DFT results

| compound | symmetry | method | result |
|---|---|---|---|
| CaO8PuSe2 | #2 | r²SCAN | E above hull 12 meV atom⁻¹; energy of cohesion 4.75 eV per atom; density ρ 5.13 g/cc; energy of formation including the spin-orbit interaction -2.015 eV per atom |
| Fe3ZnSb8 | P2/m | r²SCAN | Fe 3d projected DOS at the Fermi level (states/eV per Fe atom) 0.60; Zn 3d projected DOS at the Fermi level (states/eV per Zn atom) 0.019; Sb 5s projected DOS at the Fermi level (states/eV per Sb atom) 0.021; Sb 5p projected DOS at the Fermi level (states/eV per Sb atom) 0.22 |
| C6H13Cl2NO | #2 | r²SCAN+rVV10 | electron band mass 3.10 m₀ |
| CuRu2Y4 | #166 | r²SCAN | closest Y–Ru contact distance 2.91 Å; closest Y–Cu contact distance 2.97 Å |
| BaCuGe2SiSr | #69 | r²SCAN | lightness in the CIE L*a*b* color space 72; CIELAB a* -3; yellowness (b*) 4; C* value in CIELAB color space 5 |
| Ag6Mg2Sn | #12 | r²SCAN | worst-axis ρ_0λ 14.5 ×10⁻¹⁶ Ω m² |
| C7H8N2O3S | P-1 | r²SCAN+rVV10 | single-crystal elastic constant C44 14.4 GPa; single-crystal elastic constant C55 7.7 GPa; single-crystal elastic constant C66 14.8 GPa; single-crystal elastic constant C14 2.7 GPa; single-crystal elastic constant C15 -0.1 GPa; single-crystal elastic constant C16 -4.7 GPa |
| Ca2MnNb2O8 | #15 | r²SCAN+U | mean Bader basin volume V_Bader of Ca 11.5 Å3; mean Bader basin volume V_Bader of Mn 10.4 Å3; mean Bader basin volume V_Bader of Nb 9.6 Å3; mean Bader basin volume V_Bader of O 13.9 Å3 |